First-principles data

- intermetallic MnInBi2 (I-42d, No. 122): r²SCAN formation enthalpy 0.10 eV per atom
- lithium mercury titanium fluoride (LiHg2TiF6) (C2, No. 5): r2SCAN+U formation enthalpy -2.73 eV per atom
- cubic Sc3In, no spin: GGA-PBE formation enthalpy -0.28 eV per atom
- Tl3Bi2Mn2F13 (P1): r²SCAN formation enthalpy -2.44 eV per atom
- iron aluminum chromium oxide (Fe3Al2Cr3O12) (R3, No. 146): r²SCAN formation enthalpy -2.33 eV per atom
- sodium lithium scandium sulfide (NaLi2ScS3) (P3m1, No. 156): r²SCAN formation enthalpy -1.69 eV per atom
- uranium rhenium boride (URe4B4) (P4_2/nmc, No. 137): r²SCAN formation enthalpy -0.23 eV per atom
- calcium gallium arsenide (CaGa2As2) (R-3m, No. 166): r²SCAN formation enthalpy -0.78 eV per atom
- ThVO4F (Cmce, No. 64): r²SCAN formation enthalpy -3.44 eV per atom
- tantalum selenide (Ta2Se) (P4/nmm, No. 129): optB86b-vdW formation enthalpy -0.46 eV per atom
- NaAuCO3 (Cmmm, No. 65): HSE06+D3 formation enthalpy -1.19 eV per atom
- titanium tin oxide (TiSn2O6) (P4_2/mnm, No. 136): GGA-PBE formation enthalpy -2.05 eV per atom